Computed values

harmonic transition-state theory on rev-vdW-DF2 run on Ru(CH₂CHCH₂)₂* → Ru(CH₂CHCH₂)* + CH₂CHCH₂* on Ru(0001) (remark: this method missed its lab check on barriers; the barrier may be far too high, as the path may not begin at the reactant's lowest pose) finished: log10 of the forward rate constant in s⁻¹ (200 °C) = 6.5, log10 of the forward rate constant in s⁻¹ (300 °C) = 7.7, log10 of the forward rate constant in s⁻¹ (400 °C) = 8.5, log10 of the backward rate constant in s⁻¹ (300 °C, per site at unit coverages) = 5.7
scalar-relativistic PBE0 run on an isolated pair of neutral Cu and Cs atoms, lowest electronic state found, relative to the separate atoms (remark: not checked against measurements) finished: interaction energy (1.4 Å apart) = 27.72 eV, interaction energy (1.5 Å apart) = 18.05 eV, interaction energy (1.6 Å apart) = 11.66 eV, interaction energy (1.8 Å apart) = 4.627 eV, interaction energy (2 Å apart) = 1.486 eV, interaction energy (2.2 Å apart) = -0.006 eV
transition-state theory on optB88-vdW//r2SCAN+rVV10 run on Cu2O(100) with 5.6 bridging OH per nm² (a model of copper's native oxide), reaction [C2H5O]* + Ru(EtCp)2 → EtCp* + [C2H5O]Ru(EtCp) (Ru(EtCp)2 = bis(ethylcyclopentadienyl)ruthenium) at a full inhibitor layer of ethanol (bound by EtOH + OH* → C2H5O* + H2O; 5.6 per nm²), 1.43 nm² cell, gas at 10 Pa (remark: not checked against measurements; from a constrained structure, not a true saddle; the final products' energy is unknown; with estimated vibrations) finished: log10 of the net rate per site in s⁻¹, ignoring competing reactions (150 °C) = -59.9, log10 of the net rate per site in s⁻¹, ignoring competing reactions (250 °C) = -48.5, log10 of the net rate per site in s⁻¹, ignoring competing reactions (350 °C) = -40.8
ωB97M-V with measured sublimation enthalpies run on conversion of one IrF₆(g) with 3 SiH(CH₃)₃(g) to Ir(s), releasing 3 SiF(CH₃)₃(g) and 3 HF(g) (remark: this method missed its lab check) finished: reaction enthalpy at 298 K = -11.87 eV
RPBE//rev-vdW-DF2 run on CH₃C(CH)OH* on the Si-terminated RhSi(011) surface (MnP structure type, axes b < a < c) (remark: the same calculation in rev-vdW-DF2 missed its lab check) finished: formation energy (against CH4(g), H2O(g) and H2(g)) = 3.48 eV
r2SCAN+rVV10 run on otherwise hydrogen-saturated 2×1 silicon (001) surface, band of the antisymmetric Si-H stretch of SiH3 bonded to Ge (2 modes per cell) at the reacting site after the step SiH3CH3(g) → SiH3* + CH3* (at neighbouring atoms of two dimers in one row (bare Ge and bare Ge)), cell area 2.4 nm² (remark: the product may have lower forms) finished: harmonic wavenumber of the band's lowest mode = 2210 cm-1, harmonic wavenumber of the band's highest mode = 2217 cm-1
r2SCAN+rVV10 on r2SCAN geometries run on an extra Ga atom in amorphous AlN, charge +1, mean over cells (remark: not checked against measurements; a learned potential made the glass; charge or spin leaves the guest in some cells; a lower path may be missing) finished: barrier to migrate 10 Å from its lowest site = 3.61 eV
HSE06 ΔSCF on HSE06+D3(BJ) geometries run on amorphous HfO₂ on single-layer WSe₂, Se atom (bonded to 3 W at 2.49 to 2.54 Å; 3.1 Å from the defect's centre; 1.7 Å into the monolayer WSe2 from the interface) at a Se vacancy (charge 0; 1.6 Å into the monolayer WSe2 from the interface) in a stack (remark: atoms' shifts narrowly missed their lab check; one small model of the interface) finished: core-level Se 3d binding-energy shift (relative to the same atom without the defect) = -0.02 eV
r2SCAN on r2SCAN+rVV10 geometries run on amorphous SiO₂ bearing 4.1 OH groups per square nanometer, I atom (bonded to Ti; one of 2 alike) of intact adsorbed TiI4, adsorbate coverage of 0.69 per nm² (remark: one small patch, and a learned potential made the glass; the surface is metastable, as it has a lower form) finished: Bader charge of I (ground state) = -0.49 e, Bader charge of I (with the core hole, counting its charge) = 0.09 e, adsorbate's gain of Bader electrons with the core hole (which overstates the charge transfer) = 0.09
harmonic transition-state theory on optB88-vdW//rev-vdW-DF2 run on dissociation of adsorbed SiBrCl₃ into adsorbed SiCl₃ and adsorbed Br on the Si-terminated (021) surface of C49-TiSi₂ (indexed with a < c < b) (remark: the same calculation in rev-vdW-DF2 missed its lab check on barriers; the saddle is mainly another motion than the bond's breaking) finished: log10 of the forward rate constant in s⁻¹ (200 °C) = 6.8, log10 of the forward rate constant in s⁻¹ (300 °C) = 7.8, log10 of the forward rate constant in s⁻¹ (400 °C) = 8.5, log10 of the backward rate constant in s⁻¹ (300 °C, per site at unit coverages) = -3.4, log10 of the reaction probability per collision from the gas (300 °C) = -4.9
HISS run on zinc-blende SiGe in F-43m, Y on Si's site, an ordered alloy, net spin 0 μB at charge +1 and 1 μB at charge 0 finished: mass-weighted displacement ΔQ between the charge states (+1/0) = 8.52 amu^½ Å, largest displacement of an atom between the charge states (+1/0) = 0.62 Å
RPBE run on MnP-type NiSi with S substituted on Si sites at the (011) twin boundary, Γ = 1/0.66 atoms/nm² (remark: not checked against measurements) finished: segregation energy from a substitutional site in bulk NiSi (negative if bound) (most stable site) = -0.18 eV
CCSD(T)//ωB97X-D3(BJ) run on dissociative electron ionisation of an isolated AsHBr₂ molecule into AsHBr⁺, atomic bromine and 2 outgoing electrons (remark: not checked against measurements) finished: thermochemical threshold energy at 0 K = 11.24 eV
rev-vdW-DF2 run on SiFCH₃ on the Ru/Si-terminated CsCl-type RuSi(110) surface finished: shortest bond from adsorbate Si to surface Ru = 2.45 Å, shortest bond from adsorbate Si to surface Si = 2.92 Å, C-H bond length within the adsorbate = 1.10 Å, C-Si bond length within the adsorbate = 1.87 Å, Si-F bond length within the adsorbate = 1.64 Å
LAK on r2SCAN geometries run on amorphous InGaZnO4 of low density (4.75 g/cm³), Ga atom (bonded to 4 O; 3.65 Å from the defect) at an O vacancy (charge +2; the missing O was bonded to 1 In and 2 Ga; nearest metals In at 2.0 Å, Ga at 2.7 Å, Ga at 3.0 Å, Ga at 3.2 Å and Ga at 3.7 Å) (remark: such values missed their lab check; a learned potential made the glass; includes a lasting rearrangement of the glass) finished: quadrupole coupling C_Q of ⁷¹Ga = -17.5 MHz
DFT-r2SCAN run on (101̄0)-oriented Be surface in No. 194, Be atom 2.44 Å beneath the top atom of a relaxed 1×1 slab, 15.7 Å thick, cleaved across a 1.31 Å interlayer gap finished: outward displacement from the bulk site = 0.03 Å, lateral displacement from the bulk site = 0.00 Å, shortest Be-Be distance = 2.184 Å